First-principles data

formula, symmetry, system, method, d_C–Si (4 nearest Si) [Å], stretching force constant between carbon and each of its 4 nearest silicon atoms [eV/Å²]
zinc-blende Ge0.5Si0.5, F-43m, "C atom occupying a Ge lattice site, ordered structure, neutral charge state", DFT-PBEsol, 2.02, 5.0